DFT results

[DFT-r2SCAN] MoSiC2 in #115: average DOS within approximately ±0.4 eV of the Fermi level = 0.647 states/eV per atom
[DFT-PBEsol] NbPtGe in P21/m, neutral Pt vacancy (next to 4 Ge), 36-atom cell: average DOS within approximately ±0.4 eV of the Fermi level = 0.609 states/eV per atom